Simulation summary

| formula | system | theory | remark | ⟨ε^S⟩, static relative permittivity | static relative permittivity perpendicular to the film plane, strain held fixed, 4-fold axis lying in the plane | smallest eigenvalue of the static εr tensor at zero strain change | intermediate principal static dielectric constant (strain-clamped) | maximum principal value of the clamped static dielectric tensor (constant strain) |
|---|---|---|---|---|---|---|---|---|
| charge-compensated Y-doped tetragonal Hf0.5Zr0.5O2 (P42/nmc) with Y on 6.25% of cation sites and vacancies on 1.56% of O sites | in-plane cell vectors of the polar phase's (001) plane scaled by -2% biaxial strain, own orientation of lowest energy, one special quasi-random Hf15Zr15Y2O63 cell | r²SCAN | the same calculation in r2SCAN+rVV10 missed its lab check | 40.3 | 51.2 | 20.6 | 46.6 | 53.7 |